Simulation summary

* bixbyite yttrium oxide, yttrium-site zirconium (Zr_{Y}), yttrium site having 6 oxygen neighbours, mean distance 2.28 Å, excess of spin-up over spin-down worth 1 μB at charge 0 and 0 μB at charge -1, charge -1 relaxed to a metastable form: DD-r2SCAN (remark: a lower electronic state was found; such values missed their lab check) E_abs for electron photoemission to the conduction band from q = -1 (vertical) 1.66 eV
* rutile GeO2 (P42/mnm), Pd on Ge's site, net spin 0 μB at charge 0 and 1 μB at charge -1: DFT-HSE06 (remark: such energies were too low in their lab check) E_abs for electron photoemission to the conduction band from q = -1 (vertical) 1.93 eV, classical (Franck-Condon) emission energy for radiative hole capture at charge -1 1.84 eV
* monoclinic ZrO2 (P21/c), As on O's site, on the O site with 3 Zr neighbours at a mean 2.09 Å, net spin 1 μB at charge +6 and 0 μB at charge +5, in a metastable form at charge +6: DD-r2SCAN (remark: it has rearranged away from the named sites; one charge is never the lowest (negative U); an unsure charge correction; the host also self-traps holes; such values missed their lab check) Franck-Condon photoionization energy for hole release from charge +6 1.75 eV
* alpha-alumina (R-3c), aluminum-site mercury (Hg_{Al}), μ_tot(q = -2) = 1 μB, μ_tot(q = -3) = 0 μB: DFT-r2SCAN (remark: such energies were too low in their lab check) E_abs for electron photoemission to the conduction band from q = -3 (vertical) 1.95 eV, classical (Franck-Condon) emission energy for radiative hole capture at charge -3 5.20 eV
* monoclinic hafnium oxide, vacant oxygen site complexed with a vacant hafnium site (Va_{O}–Va_{Hf}), oxygen site having 3 hafnium neighbours, mean distance 2.08 Å, excess of spin-up over spin-down worth 0 μB at charge -2 and 1 μB at charge -3, charge -2 relaxed to a metastable form: DD-r2SCAN (remark: such values missed their lab check) E_abs for electron photoemission to the conduction band from q = -3 (vertical) 2.46 eV
* beta-Ga2O3 (C2/m), Br on O's site, on the O site with 3 Ga neighbours at a mean 1.91 Å, net spin 1 μB at charge +2 and 0 μB at charge +1: DD-r2SCAN (remark: one charge is never the lowest (negative U); the host also self-traps holes; such values missed their lab check) Franck-Condon photoionization energy for hole release from charge +2 2.38 eV
* A-lanthanum oxide, lanthanum-site carbon (C_{La}), μ_tot(q = -3) = 2 μB, μ_tot(q = -4) = 1 μB: HISS (remark: the same atoms are lower as another defect; such values missed their lab check) E_abs for electron photoemission to the conduction band from q = -4 (vertical) 2.03 eV
* HfZrO4 (Pc), Ge on Hf's site, net spin 1 μB at charge +1 and 0 μB at charge 0: DFT-r2SCAN (remark: the host also self-traps holes; such energies were too low in their lab check) Franck-Condon photoionization energy for hole release from charge +1 1.25 eV
* rutile titanium dioxide (P4_2/mnm), titanium-site osmium (Os_{Ti}), μ_tot(q = +4) = 0 μB, μ_tot(q = +3) = 1 μB: DD-r2SCAN (remark: an unsure charge correction; depends on the cell's size; the host also self-traps holes; such values missed their lab check) Franck-Condon photoionization energy for hole release from charge +4 1.54 eV
* InGaZnO4 (P2/m), W on In's site next to Zn on Ga's site, with its cations ordered, on the In site with 6 O neighbours at a mean 2.19 Å, net spin 1 μB at charge +1 and 2 μB at charge 0, in a metastable form at charge +1: DD-r2SCAN (remark: such values missed their lab check) E_abs for electron photoemission to the conduction band from q = 0 (vertical) 1.73 eV, classical (Franck-Condon) emission energy for radiative hole capture at charge 0 2.35 eV